Ba3GaO (010) surface (space group No. 62), top layer half a plane of Ba, then BaGa
functional: r²SCAN+rVV10
E_vac − E_F: 2.23 eV

Sr2YAlTe5 (space group Cmc21), Zr on Y's site
functional: DD-RSH-CAM
remark: further charges may be stable
E(1+/0) - E_VBM: 1.34 eV
E_CBM - E(1+/0): 0.66 eV

BiZn2VO6 (space group No. 2), Cr_Zn, site 2i at 0.28 0.39 0.67
functional: hybrid DFT (HSE06)
E(0/1−) - E_VBM: 3.24 eV
E_CBM - E(0/1−): 0.81 eV

ZnAlPSe (space group No. 160), Mg_Al
functional: r²SCAN with HSE06 band edges
remark: further charges may be stable
unpaired electron count at charge 0: 1
unpaired electron count at charge -1: 0.00

Ba3P2O (space group Pbam), (110) surface, ending in Ba over Ba and P, from the bulk band edges
functional: hybrid DFT (HSE06)
ionization potential: 1.94 eV

LiYI4 (space group No. 10)
functional: hybrid DFT (HSE06)
calculated monolayer energy gap: 3.23 eV

3R-MoSe2, Se_i, in the growth that favours it most
functional: r²SCAN+rVV10 with HSE06 band edges
formation energy with the Fermi level at midgap: 3.72 eV

thortveitite-type Zn2V2O7, v_O, site 2c at 0 0 0.5
functional: r²SCAN with HSE06 band edges
remark: further charges may be stable; The perfect crystal gains by a distortion that a defect or a carrier set off in another calculation, so it is probably unstable at 0 K, and these numbers are for the undistorted form
emission bandwidth at 300 K for hole capture by a center of charge +1: 0.72 eV

Ni3P2S8 (space group No. 164)
functional: r²SCAN+rVV10
V/N: 20.8 Å3/atom

BaSbSe2F (012) surface (space group No. 2), top layer SbSe (out of SbSe2), then Se (out of SbSe2) and Ba
functional: r²SCAN+rVV10
surface energy per unit area: 0.37 J/m^2

PbFCl-type NdSF (001) surface, top layer S, then Nd
functional: DFT (r2SCAN)
outward displacement of the outermost S atoms relative to the slab centre: 0.08 Å

Sr5CaAl2O8F2 (space group Fmm2), Al vacancy
functional: r²SCAN with HSE06 band edges
E(0/1−) - E_VBM: 1.48 eV
E_CBM - E(0/1−): 4.51 eV
E(1−/2−) - E_VBM: 1.94 eV
E_CBM - E(1−/2−): 4.05 eV
E(2−/3−) - E_VBM: 2.22 eV
E_CBM - E(2−/3−): 3.77 eV

CuAlSeS (110) surface (space group No. 24), top layer CuAlS2, then CuAlSe2, from the bulk band edges
functional: hybrid DFT (HSE06)
ionization potential: 6.17 eV

MgSiAsP (space group No. 9), C_As, in the growth that favours it most
functional: r²SCAN with HSE06 band edges
remark: further charges may be stable
formation energy with the Fermi level at midgap: 2.35 eV

Mn3Al5 (114) surface (space group No. 139), top layer Mn3Al5, then Mn3Al5
functional: DFT (r2SCAN)
mean of the two principal surface stresses (tension positive): 1.5 N/m

monoclinic Ga2O3, Al_Ga-V_O
functional: hybrid DFT (HSE06)
remark: Al_Ga–v_O(+2) has rearranged away from the named sites
total magnetization for charge state q = +2: 0 μ_B

Rb2K2OI2 (space group No. 139), F_O
functional: hybrid DFT (HSE06)
remark: further charges may be stable
E(1+/0) - E_VBM: 2.30 eV
E_CBM - E(1+/0): 0.14 eV

Ba2VS4 (10-1) surface (space group No. 11), top layer Ba, then S
functional: r²SCAN+rVV10
mean of the two principal surface stresses (tension positive): 0.2 N/m

Nd3CuSnS7 (11-20) surface (space group No. 173), top layer Nd, then half a plane of Nd and 2 S, from the bulk band edges
functional: DFT (r2SCAN)
remark: 4f levels left out
CBM depth below vacuum: 2.08 eV

BeZnSi2As4 (space group No. 82), Li_Be, in the growth that favours it most
functional: r²SCAN with HSE06 band edges
formation energy with the Fermi level at midgap: 0.24 eV

Y5Zn4Al (110) surface (space group No. 123), top layer Y5Zn4Al, then Y5Zn4Al
functional: DFT (r2SCAN)
E_vac − E_F: 3.63 eV

RbMnP2O7 (001) surface (space group No. 14), top layer half a plane of O, then O, Rb, P, PO, O, Mn2O6, O, PO, P, Rb, O and 2 O
functional: r²SCAN+U
surface energy per unit area: 0.33 J/m^2

corundum (Al2O3), Cl_O-F_O
functional: hybrid DFT (HSE06)
E(2+/0) - E_VBM: 6.81 eV
E_CBM - E(2+/0): 1.30 eV
E(0/2−) - E_VBM: 7.59 eV
E_CBM - E(0/2−): 0.52 eV

Ga3AlSb4 (space group No. 215), C_Sb
functional: r²SCAN+rVV10 with HSE06 band edges
E(0/1−) - E_VBM: 0.02 eV
E_CBM - E(0/1−): 1.04 eV